[HSE12s] Al₄Co₂Ir [No. 166], (0001) slab, 6.5 Å thick film: electronic density of states near the Fermi level (within about 0.2 eV) = 0.657 states/eV per atom